First-principles data

Q: What does PBEsol on r2SCAN geometries give for iridium diffusing by the vacancy mechanism in MoC [P6̄m2, no. 187] (C-site species + V_C pair, chemical-potential range cut off by elemental precipitation or spontaneous vacancies, stability against other compounds not imposed) (remark: the same calculation in r2SCAN missed its lab check; may not be converged with the cell's size; an upper bound; diffusion in real samples may be far faster)?
A: The activation energy of diffusion with equilibrium vacancies (Mo-rich) is 3.59 eV and the activation energy of diffusion with equilibrium vacancies (C-rich) is 4.04 eV.

Q: What does r2SCAN give for AlP (F-43m) with Mg on 1.56% of the Al sites (3.8×10²⁰ cm⁻³) (periodic array of neutral dopants, at the undoped r2SCAN lattice, no spin-orbit coupling) (remark: not checked against measurements)?
A: The Fermi level below the valence band edge is 0.071 eV and the Fermi level below the conduction band edge is 1.963 eV.

Q: What does rev-vdW-DF2 give for the reaction N2H4* → NH2NH* + H* on Ru(10-15) precovered with 1.2 chd per nm² (1.69 nm² cell, chd: 1,3-cyclohexadiene) (remark: not checked against measurements)?
A: The reaction energy (each species adsorbed separately) is -0.80 eV.

Task: estimate the rev-vdW-DF2 result for rhenium cluster (n = 2) on a monolayer MoTe₂ support (putative global minimum, unreacted with the surface) (remark: the same calculation in r2SCAN+rVV10 missed its lab check; rests on an intact structure that is metastable against reacting with the surface).
Answer: energy per atom relative to the bulk metal 4.91 eV and binding energy per atom against free atoms (positive if bound) 3.17 eV

Task: estimate the RPBE + transition-state theory with a kT/h prefactor result for a Ge dangling bond backed by two Si and one Ge near the interface of SiO₂ on relaxed Si₀.₂₅Ge₀.₇₅(001) (1.4 Å into the Si0.25Ge0.75 from interface 1, total charge 0, reaction: Ge-H → bare Ge + H in a nearby bond) (remark: one path at one site in one model; more than one step, with one saddle converged; the same calculation in HSE06 missed its lab check).
Answer: log10 of the zero-point-corrected forward rate per second (at 125 °C) -10.4, log10 of the zero-point-corrected forward rate per second (at 400 °C) -0.6, log10 of the zero-point-corrected reverse rate per second (at 125 °C) 7.8 and log10 of the zero-point-corrected reverse rate per second (at 400 °C) 10.1

Task: estimate the HSE06 result for Fe_La in hexagonal La₂O₃ [P3̄m1, no. 164] (charge +1, spin 3, about Cs symmetry, nucleus: La with 7 O at 2.31 to 2.68 Å, 5.97 Å from the atom with the most spin) (remark: hardly checked against measurements for such a metal; the isotropic part lacks core polarization).
Answer: principal ¹³⁹La hyperfine value (smallest in size) -4.82 MHz, principal ¹³⁹La hyperfine value (middle in size) -4.83 MHz and principal ¹³⁹La hyperfine value (largest in size) 8.43 MHz

Task: estimate the rev-vdW-DF2//r2SCAN+rVV10 result for the etch step *Ga + *NH2 + HF(g) + HF(g) → *Ga-F + HF(g) + NH3(g) (HF turning NH2 into NH3, with a second HF as the proton's relay) on (0001) surface of GaN with three quarters of the topmost gallium atoms capped by NH₂ and the remainder by NH₃ (1.05 nm^2 surface supercell) (remark: not checked against measurements; a barrierless path may exist; a higher saddle may lie on the way; the polar slab has an unscreened field; the saddle covers only a later part of the step).
Answer: activation barrier (from the start of the path) 1.47 eV and transition-state energy (relative to the separated reactants) -0.22 eV

Task: estimate the harmonic transition-state theory on RPBE//rev-vdW-DF2 result for the reaction Rh(hfac)(CO)₂* → Rh(CF₃C(O)CC(CF₃)O)(CO)₂* + H* on Rh(111) precovered with 11.4 Al per nm² (1.57 nm² cell, hfac: hexafluoroacetylacetonate) (remark: the layer has a lower arrangement that the search missed; the surface itself rearranges; the layer rearranges into a higher form than its reference, and a lower one may exist; the search may have missed a lower arrangement of the layer; may be too fast, as any rise to the separated fragments isn't counted).
Answer: log10 of the reaction probability per collision from the gas (300 °C) 0.0

Q: What does HSE06-D3(BJ)//r2SCAN+rVV10 give for the reaction N-H* + AlCl3 → N-AlCl2* + HCl (first ligand exchange) on dimerized silicon (100)-(2×1) whose dimers each carry one hydrogen atom and one NH₂ group, the latter always on the same side of the row (slab area 1.18 nm² per cell) (remark: its k-points omit Γ, so the gap may be too wide)?
A: The computed gap of the thin slab with its surface states (before the step) is 1.96 eV, the highest occupied level of the slab (before the step, relative to vacuum) is -4.84 eV, the lowest unoccupied level of the slab (before the step, relative to vacuum) is -2.87 eV, the computed gap of the thin slab with its surface states (after the step, with any gaseous product gone) is 1.97 eV, the highest occupied level of the slab (after the step, with any gaseous product gone, relative to vacuum) is -5.83 eV and the lowest unoccupied level of the slab (after the step, with any gaseous product gone, relative to vacuum) is -3.86 eV.

Task: estimate the r2SCAN+rVV10 result for the reaction Si-H + HBr → Si-Br + H2 of one molecule with one Si-H bond in a-Si:H (10% H, H₁₂Si₁₀₈ cell) (one 1.49 Å Si–H bond picked for a low transition state, attacked Si bonded to H at 1.49 Å and Si at 2.32, 2.32 and 2.35 Å, leaving H bonded to 1 Si) (remark: a learned potential made the glass; the highest of 3 saddles; a higher saddle may lie on the way).
Answer: computed gap of the cell at Γ (at the transition state) 1.13 eV

Task: estimate the transition-state theory on RPBE with r2SCAN+rVV10's prefactor result for a single manganese adatom at the B-type step edge, with its triangular microfacet, on magnesium (0001) (remark: the same calculation in r2SCAN+rVV10 missed its lab check on barriers).
Answer: rate per path of descending the step by a hop (25 °C) 2e+09 s⁻¹, rate per path of descending the step by a hop (100 °C) 6.9e+09 s⁻¹ and rate per path of descending the step by a hop (250 °C) 2.8e+10 s⁻¹

Task: estimate the HSE06 result for interstitial indium near the interface between amorphous Al₂O₃ and the underlying amorphous InGa₃Zn₂O₈ (2.8 Å into the amorphous InGa3Zn2O8 from interface 1, bonded to 6 O at charge +3, bonded to 1 Ga + 3 O at charge +1) (remark: one site in one model; one charge is only metastable; the glass itself may hold the carrier; includes a wider rearrangement of the stack; not converged with the cell's size; this method missed its lab check).
Answer: transition level above valence band of amorphous InGa3Zn2O8 (+3/+2) 2.98 eV, transition level below conduction band of amorphous InGa3Zn2O8 (+3/+2) -0.12 eV, transition level above valence band of amorphous Al2O3 (+3/+2) 2.74 eV and transition level below conduction band of amorphous Al2O3 (+3/+2) 2.70 eV

Task: estimate the r2SCAN result for the (S_O–Sc_Hf) defect complex in baddeleyite-type HfO₂ (charge +1, on the O site with 3 Hf at 2.04 to 2.14 Å, atom: O with 1 S at 1.70 Å, 2 Hf at 2.14 to 2.22 Å and 1 Sc at 2.27 Å, 1.7 Å from the defect).
Answer: Bader charge of O (ground state) -1.19 e and change in the Bader charge of O (from the perfect crystal) 0.10 e

Q: What does PBEsol with a finer k-mesh on r2SCAN+rVV10 geometries give for a shorted capacitor of wurtzite Al0.67Sc0.33N (0001) between Ti-ended TiN(111) electrodes (8 cation planes thick, ordered alloy with zigzag chains of the rarer cation, rock-salt TiN strained to fit the film, abrupt single-domain model, with Nb in place of the metal of the electrode's first plane at its top interface) (remark: not checked against measurements; the electrode is strained by up to 5.6%)?
A: The energy difference between the polarities (polarized up minus down) is -0.28 J/m².

Q: What does rev-vdW-DF2 give for an ordered monolayer of the amine C8H19N (R-NH2 → RNH2*, R = octyl) on pristine (0001) facet of Ti (molecules packed at 3.85 per nm², 2 to a cell) (remark: r2SCAN+rVV10's magnetism here may be an artefact; without spin, though the layer may be magnetic)?
A: The number of gauche bonds in the tails is 0 per cell, the mean number of bonds to the surface is 1 per molecule and the mean bond length from the molecule's N to the surface's Ti is 2.23 Å.

Q: What does LAK on r2SCAN geometries give for Zn₂SnO₄ (P₄₁₂₂), with 6.25% of Zn replaced by In (1.5 × 10^21 cm^-3) (neutral dopant in a periodic supercell, site coordinated by 6 O, undoped r2SCAN lattice parameters, site symmetry 2, without SOC) (remark: not checked against measurements; another form is close in energy, and other methods may prefer it)?
A: The band velocity relative to the undoped band's (corrected for the array's band folding, at the Fermi surface) is 1, the spectral weight kept by the unfolded band (at the Fermi surface) is 99 %, the share of the band on In (at the Fermi surface) is 3.4 % and the share of the band on the replaced atom before doping (at the Fermi surface) is 1.1 %.